Q: What does r²SCAN give for FeB-type TiSi (Pnma) (+1.6% biaxial strain in the (100) plane, other dimensions held)?
A: The softest optical mode frequency at q = 0 (negative if unstable) is 168.2 cm^-1.

Task: estimate the PBEsol result for YbNi2Si2 (I4/mmm) (-0.75% biaxial strain in the (100) plane).
Answer: softest optical mode frequency at q = 0 (negative if unstable) 133.8 cm^-1

Task: estimate the PBEsol result for ferroelectric NbLiO3.
Answer: softest optical mode frequency at q = 0 (negative if unstable) 148.9 cm^-1, average κL at room temperature 4.153 W m⁻¹ K⁻¹, phonon thermal conductivity κph in the plane normal to c at room temperature 3.720 W m⁻¹ K⁻¹, κph ∥ c at room temperature 5.018 W m⁻¹ K⁻¹ and directionally averaged lattice thermal conductivity at room temperature without isotope scattering 4.159 W m⁻¹ K⁻¹
When NbLiO3 (R3c) is measured, the thermal conductivity is 0.042 W/(cm K) (300 K), the thermal conductivity is 4.5 W/(m K) (single crystal, in the basal plane, 300 K) and the thermal conductivity is 4.4 W/(m K) (single crystal, along c, 300 K).

Task: estimate the PET-OMat-S (machine-learned potential) result for NiRu5 (P-6m2) (+1.2% uniaxial strain along [1-100]).
Answer: softest optical mode frequency at q = 0 (negative if unstable) 82.14 cm^-1